Simulation summary

HSE run on monoclinic As2Se3 (space group P21/c), lithium interstitial (remark: this charge state isn't settled) finished: minimum Li–As interatomic distance in charge state -1 = 2.53 angstrom